Calculated properties

| Crystal | System | Method | Mean bond length from Ru to the ligand's amine N [Å] | Mean bond length from Ru to the ligand's carboxyl O [Å] | Mean bond length from Ru to water [Å] | Number of hydrogen bonds donated to the outer waters | Number of hydrogen bonds accepted from the outer waters |
|---|---|---|---|---|---|---|---|
| aqueous [Ru(C10H12N2O8)(H2O)]²⁻ | octahedral, singlet, ligand bound by 2 amine N and 3 carboxyl O; ligand, in any protonation state: ethylenediaminetetraacetate | B3LYP-D4/C-PCM with 12 explicit outer waters | 2.109 | 2.110 | 2.181 | 1 | 10 |